DFT results

Crystal, System, Functional, Remark, Result
amorphous In-Ga-Zn oxide (In:Ga:Zn = 2:1:2), "O atom (bonded to 1 In, 1 Ga and 1 Zn; 3.50 Å from the defect) at an O vacancy (charge 0; the missing O was bonded to 2 In and 2 Zn; nearest metals In at 2.0 Å, In at 2.2 Å, Zn at 2.6 Å, Zn at 3.1 Å and In at 3.7 Å)", HSE06 on r²SCAN geometries, such values missed their lab check; a learned potential made the glass; it may ionize in a larger cell, ¹⁷O quadrupolar coupling constant C_Q 4.30 MHz
amorphous oxide with a metal composition of In:Ga:Zn = 2:2:1, "O atom (bonded to 2 In and 1 Ga at 1.80 to 2.10 Å), quenched structure 2, no defects", r2SCAN, such values missed their lab check; a learned potential made the glass, ¹⁷O quadrupolar coupling constant C_Q 5.21 MHz; quadrupole asymmetry parameter η 0.29
amorphous oxide with a metal composition of In:Ga:Zn = 1:1:4, "O atom (bonded to 1 In, 1 Ga and 1 Zn at 1.87 to 2.10 Å), quenched structure 1, no defects", r²SCAN with semicore states, such values missed their lab check; a learned potential made the glass, ¹⁷O quadrupolar coupling constant C_Q 5.41 MHz
amorphous oxide with a metal composition of In:Ga:Zn = 10:1:1, "O atom (bonded to 3 In and 1 Zn; 2.86 Å from the defect) at an O vacancy holding one H (charge -1; as H on metal; the missing O was bonded to 3 In and 1 Zn; nearest metals In at 1.7 Å, In at 2.0 Å, In at 2.3 Å, In at 3.5 Å and In at 3.9 Å)", HSE06 on r²SCAN geometries, "such values missed their lab check; a learned potential made the glass; it may ionize in a larger cell; metals trap two of the electrons, and in HSE06 such forms are almost never as stable as charge +1", ¹⁷O quadrupolar coupling constant C_Q 2.35 MHz
amorphous oxide with a metal composition of In:Ga:Zn = 5:1:3, "O atom (bonded to 4 In; 2.65 Å from the defect) at interstitial H (charge +1; as a hydroxyl; nearest metals In at 2.5 Å, In at 2.5 Å, In at 3.0 Å, In at 3.0 Å and In at 3.0 Å)", LAK on r²SCAN geometries, such values missed their lab check; a learned potential made the glass, ¹⁷O quadrupolar coupling constant C_Q 2.88 MHz
amorphous oxide with a metal composition of In:Ga:Zn = 3:2:1, "O atom (bonded to 3 In and 1 Zn; 3.59 Å from the defect) at interstitial H (charge +1; as a hydroxyl; nearest metals Zn at 2.4 Å, Ga at 2.5 Å, In at 2.6 Å, In at 2.9 Å and Ga at 3.0 Å)", r2SCAN, such values missed their lab check; a learned potential made the glass, ¹⁷O quadrupolar coupling constant C_Q 3.39 MHz; quadrupole asymmetry parameter η 0.26
amorphous In-Ga-Zn oxide (In:Ga:Zn = 3:1:1), "O atom (bonded to 3 In; 3.95 Å from the defect) at an O vacancy (charge 0; the missing O was bonded to 2 In and 1 Ga; nearest metals Ga at 1.6 Å, In at 1.9 Å, In at 2.6 Å, In at 3.5 Å and In at 3.7 Å)", r2SCAN, such values missed their lab check; a learned potential made the glass; it may ionize in a larger cell, ¹⁷O quadrupolar coupling constant C_Q -3.13 MHz; quadrupole asymmetry parameter η 0.46
amorphous-phase In2O3, "O atom (bonded to 4 In at 2.06 to 2.27 Å), quenched structure 3, no defects", r²SCAN with semicore states, such values missed their lab check; a learned potential made the glass, ¹⁷O quadrupolar coupling constant C_Q 2.33 MHz